r2SCANh predicts that α-quartz-type gallium orthoarsenate [P3121] has a magnetic moment per atom of 0.00 μ_B/atom.